Calculated properties

r2SCAN predicts that Cd2 Hg2 S1 Se2 Te1 (Amm2, #38) (remark: without LO-TO splitting) has a top zone-centre optical mode of 251 cm^-1.
r2SCAN gives Cd4 S3 Se1 (Cm, #8) (remark: without LO-TO splitting) a top zone-centre optical mode of 288 cm^-1.
PBEsol predicts that Al3 In1 N5 Sc1 (R3m, #160) (remark: without LO-TO splitting) has a top zone-centre optical mode of 805 cm^-1.
SOGGA predicts that Bi1 Br6 Cs1 Zn1 (P312, #149) (cell parameters taken from CsCdBiBr6) (remark: without LO-TO splitting) has a top zone-centre optical mode of 166 cm^-1.
PBEsol predicts that Ag1 As1 Cl6 Cs1 (C2, #5) (remark: without LO-TO splitting) has a top zone-centre optical mode of 286 cm^-1.
SevenNet-l3i5 (machine-learned potential) predicts that Au1 Br3 I1 K1 Rb1 (Pm, #6) (remark: without LO-TO splitting) has a top zone-centre optical mode of 176 cm^-1.
r2SCAN predicts that LT-zirconium molybdate ((001) plane strained biaxially by -0.8%) (remark: without LO-TO splitting) has a top zone-centre optical mode of 1018 cm^-1.
r2SCAN predicts that Cs2Al2As2S (C2/m) (at 8 GPa) (remark: without LO-TO splitting) has a top zone-centre optical mode of 502 cm^-1.
SevenNet-0 (machine-learned potential) gives Ag2 Na1 O6 Pd3 (P2/m, #10) (remark: without LO-TO splitting) a top zone-centre optical mode of 498 cm^-1.
r2SCAN predicts that As1 Ga2 In3 P4 (Imm2, #44) ((001) plane strained biaxially by -1%) (remark: without LO-TO splitting) has a top zone-centre optical mode of 357 cm^-1.
PBEsol predicts that O6 Pb1 Sc2 Sn1 (R3, #146) (remark: without LO-TO splitting) has a top zone-centre optical mode of 654 cm^-1.
r2SCAN predicts that Ga7P2Bi2Sb3 (R3m) (remark: without LO-TO splitting) has a top zone-centre optical mode of 354 cm^-1.